non-crystalline Ga-Zn oxide of metal composition Ga:Zn = 2:1, O atom (bonded to 2 Ga and 1 Zn; 2.49 Å from the defect) at interstitial H (charge -1; as a hydroxyl; nearest metals Ga at 2.3 Å, Zn at 2.5 Å, Ga at 2.7 Å, Zn at 2.8 Å and Ga at 2.9 Å) | r2SCAN (remark: not checked against measurements; a learned potential made the glass; metals trap two of the electrons; without the cell's charged background, about 0.2 eV higher per unit of positive charge; with the core hole its sign may differ) | initial-state O 1s binding-energy shift (relative to its element's mean in the defect-free film): 0.09 eV | initial-state O 1s binding-energy shift (relative to the same atom without the defect): 0.30 eV